Simulation summary

Task: estimate the r2SCAN+rVV10 result for tetragonal PbTiO3:K (K_Pb at a head-to-tail 90° DW, wall plane (101)) (net defect charge -1, site x = 0, y = 0, z = 0 in the nonpolar parent's cell, 89 Å² of domain boundary per defect).
Answer: minimum bond length at K in the minimum-energy configuration at the domain wall 2.74 Å, net atomic charge of K from Bader analysis, most stable site at the DW 0.84 e, shortest K bond length in the preferred domain 2.75 Å and Bader charge on K in the energetically favoured domain 0.84 e